Calculated properties

Q: What does DFT (PBEsol) give for a sheet of Zr2NbSe6 (remark: doubtful)?
A: The average DOS within approximately ±0.4 eV of the Fermi level is 0.433 states/eV per atom.

Q: What does LAK give for orthorhombic Ti2MoWGe4Si4 (C222)?
A: The average DOS within approximately ±0.4 eV of the Fermi level is 0.316 states/eV per atom.

Q: What does DFT (PBEsol) give for Pb substituting for Ru in Ca2Ru2O7 (I41/amd) (1 in 8)?
A: The average DOS within approximately ±0.4 eV of the Fermi level is 0.659 states/eV per atom.

Q: What does r2SCAN+D3(BJ) give for orthorhombic ordered Zn0.5Hg0.5As2 (F222)?
A: The average DOS within approximately ±0.4 eV of the Fermi level is 0.099 states/eV per atom.

Q: What does r2SCAN+SOC give for rhombohedral RuIrNi2Al4 (R-3m)?
A: The average DOS within approximately ±0.4 eV of the Fermi level is 0.461 states/eV per atom.

Task: estimate the r2SCAN meta-GGA result for neutral antisite Ti on the Mn sublattice (Ti_Mn) in tetragonal Ti3MnRh2 (P4/mmm) (24-atom cell).
Answer: average DOS within approximately ±0.4 eV of the Fermi level 0.781 states/eV per atom

Q: What does r2SCAN+D3(BJ)-ATM+SOC give for a Cu atom occupying a Ge lattice site (Cu_Ge) (4-fold site) in orthorhombic Sr2Ir4InGe3 (C222) (1 in 9)?
A: The average DOS within approximately ±0.4 eV of the Fermi level is 0.392 states/eV per atom.

Q: What does HSE06 hybrid DFT give for tetragonal NiCu2Zn3 (P4/mmm)?
A: The average DOS within approximately ±0.4 eV of the Fermi level is 0.265 states/eV per atom.

Task: estimate the TM result for orthorhombic HfZr3Ti4Al6 (Imm2).
Answer: average DOS within approximately ±0.4 eV of the Fermi level 0.654 states/eV per atom

Q: What does DFT (PBEsol) give for Ga substituting for Al (5-fold site) in Ba2MgAl3Ge4 (C222) (1 in 9)?
A: The average DOS within approximately ±0.4 eV of the Fermi level is 0.308 states/eV per atom.

Task: estimate the r2SCAN+SOC result for monoclinic Ti2Mo3Si4 (P21/c).
Answer: average DOS within approximately ±0.4 eV of the Fermi level 0.649 states/eV per atom

Q: What does HSE06 hybrid DFT give for a Sb atom occupying a Se lattice site (Sb_Se) in a sheet of Zr2VSe6 (1 in 24)?
A: The average DOS within approximately ±0.4 eV of the Fermi level is 0.052 states/eV per atom, the degree of spin polarisation around EF is 43.54 %, the net spin magnetization integrated over the cell is 7 μB and the highest spin moment of any atom is 1.835 μB.

Task: estimate the HSE06 hybrid DFT result for neutral interstitial La (La_i) in orthorhombic La4Pt3Au (Pmm2) (32-atom cell).
Answer: average DOS within approximately ±0.4 eV of the Fermi level 0.621 states/eV per atom

Task: estimate the DFT-LDA result for hexagonal Co3Si (P63/mmc).
Answer: average DOS within approximately ±0.4 eV of the Fermi level 1.382 states/eV per atom

Task: estimate the r2SCAN+SOC result for neutral antisite Ir on the Ta sublattice (Ir_Ta) in tetragonal TaWIr6 (P4/mmm) (32-atom cell).
Answer: average DOS within approximately ±0.4 eV of the Fermi level 0.532 states/eV per atom

Task: estimate the r2SCAN meta-GGA result for neutral antisite Ba on the Ca sublattice (Ba_Ca) (next to 12 Al, 3 Ba and 1 Ca) in rhombohedral ordered Ba0.25Ca0.75Al2 (R3m) (48-atom cell).
Answer: average DOS within approximately ±0.4 eV of the Fermi level 0.476 states/eV per atom

Task: estimate the r2SCAN meta-GGA result for a Hf atom occupying a Zr lattice site (Hf_Zr) (site 2 of 3) in rhombohedral Zr3Ti3NbN7 (R3m) (16.7% Hf).
Answer: average DOS within approximately ±0.4 eV of the Fermi level 0.388 states/eV per atom

Task: estimate the HSE06 hybrid DFT result for neutral antisite Ti on the W sublattice (Ti_W) in rhombohedral Nb2WTiC4 (R3m) (32-atom cell).
Answer: average DOS within approximately ±0.4 eV of the Fermi level 0.252 states/eV per atom

Task: estimate the DFT (PBEsol) result for a Cu atom occupying an Ag lattice site (Cu_Ag) in tetragonal Mo5Ag2 (I4/mmm) (1 in 10).
Answer: average DOS within approximately ±0.4 eV of the Fermi level 0.738 states/eV per atom

Q: What does HSEsol give for trigonal HfNbCN (P3m1)?
A: The average DOS within approximately ±0.4 eV of the Fermi level is 0.250 states/eV per atom.

Q: What does r2SCAN meta-GGA give for a neutral vacancy on the Zn sublattice (V_Zn) (site 3 of 3) in monoclinic MgAu6Zn5 (C2/m) (24-atom cell) (remark: doubtful)?
A: The average DOS within approximately ±0.4 eV of the Fermi level is 0.238 states/eV per atom.

Task: estimate the r2SCAN+SOC result for neutral antisite Pd on the Nb sublattice (Pd_Nb) (8-fold site) in tetragonal Nb8Pd (I4/mmm) (27-atom cell).
Answer: average DOS within approximately ±0.4 eV of the Fermi level 0.934 states/eV per atom

Task: estimate the HSE12s result for Au9AgIn2 (P4/mmm).
Answer: average DOS within approximately ±0.4 eV of the Fermi level 0.257 states/eV per atom

Task: estimate the DFT (PBEsol) result for tetragonal LaPtGeN (P4/nmm).
Answer: average DOS within approximately ±0.4 eV of the Fermi level 0.356 states/eV per atom